amorphous HfO2 with 6.7 OH/nm², reaction Ru(tmm)(CO)3 → Ru(tmm)(CO)2* + CO (Ru(tmm)(CO)3 = tricarbonyl(trimethylenemethane)ruthenium), 1.19 nm² supercell, gas pressure 10 Pa; transition-state theory on HSE06-D3(BJ)//r2SCAN+rVV10 (remark: not checked against measurements; one patch of a glass that a learned potential made; with estimated vibrations); Arrhenius activation energy of the gaseous product's desorption step, 250 °C: 0.28 eV; log10 of the desorption rate constant of the gaseous product in s⁻¹ at 250 °C: 11.2
SiO2 on Si0.75Ge0.25(110) coherently strained to Si, Si dangling bond (backed by three Si, a centre of the Pb family) near the interface, 0.7 Å into the Si0.75Ge0.25 from interface 2, total charge 0, reaction: Si• + H2 → Si-H + H; r²SCAN (remark: one path at one site in one model; the released atom ends up bonded, not free; only H's modes are counted; the same calculation in HSE06 missed its lab check); ΔZPE of the forward barrier for H: -0.146 eV; ZPE(TS) − ZPE(initial state), D isotope: -0.103 eV; ZPVE correction to the reverse reaction barrier with H: -0.122 eV; ZPE(transition state) − ZPE(final state) for deuterium: -0.086 eV; zero-point vibrational energy (ZPVE) correction to the energy of reaction, with H: -0.024 eV; ΔZPE of reaction for D: -0.017 eV
gas-phase ion-pair formation e⁻ + AlCl3(PMe3) → AlCl3⁻ + PMe3⁺ + e⁻; ωB97M-V//ωB97X-D3(BJ) (remark: not checked against measurements); thermochemical threshold Eth(0 K): 8.08 eV
zinc-blende GaAs (F-43m), N on As's site next to a vacancy of Ga, charge -1, spin 1, about Cs symmetry, nucleus: N with 3 Ga at 1.92 Å, part of the defect, 4.34 Å from the atom with the most spin; DD-PBE0 on HSE06 geometries; isotropic ¹⁴N hfcc: 0.31 MHz; b(¹⁴N) in A∥ = a + 2b: 0.59 MHz; ¹⁴N nuclear quadrupole coupling constant: -3.28 MHz; atomic spin population (Voronoi partitioning): 0.028 electrons
SiBrCl2* → SiCl2* + Br* on the Si-terminated NbSi2(10-12) surface; rev-vdW-DF2 (remark: not checked against measurements); ΔE_rxn (species adsorbed separately): -0.40 eV
a free-standing (110) film of 9 cation layers cut from rock salt (Fm-3m) AlN, bare; r2SCAN+rVV10 (remark: this method missed its lab check); deviation of the cation interplanar spacing d_1,2 from its bulk value (planes indexed from the surface, averaged over the two film surfaces): -15.6 %; deviation of the cation interplanar spacing d_2,3 from its bulk value (planes indexed from the surface, averaged over the two film surfaces): 8.8 %; deviation of the cation interplanar spacing d_3,4 from its bulk value (planes indexed from the surface, averaged over the two film surfaces): -3.2 %; deviation of the cation interplanar spacing d_4,5 from its bulk value (planes indexed from the surface, averaged over the two film surfaces): 0.9 %
initially unpassivated, dimerized germanium (100) in the buckled p(2×2) structure, after adsorbing 6.3 fluorine atoms per nm², reaction 1/2 F2(g) → F(surface), surface area of 1.28 nm² per cell; r2SCAN+rVV10 (remark: this method missed its lab check on metals); ΔEr averaged over coverage from 0 to this value: -3.75 eV; avg. reaction energy, initial coverage 4.7 nm⁻², final coverage as stated: -3.69 eV
a-HfO2 between two TiN(001) contacts (5.2 extra O/nm²), Ti atom (bonded to 5 N at 1.97 to 2.14 Å; 2.3 Å from the defect's centre; in the electrode's outer plane) at an O vacancy (2.1 Å into the amorphous HfO2 from the electrode's outer plane) in a stack; PBEsol ΔSCF on r2SCAN geometries (remark: atoms' shifts narrowly missed their lab check; one small model of the interface; the stack has a lower, rebuilt form; includes a wider rearrangement of the stack; atoms move off their sites); change in the same atom's Ti 2p binding energy on introducing the defect: -0.61 eV; Ti 2p core-level shift in the initial-state approximation, with respect to the same atom in the absence of the defect: -0.35 eV; final-state relaxation contribution to the Ti 2p BE shift vs. the same atom with no defect: -0.26 eV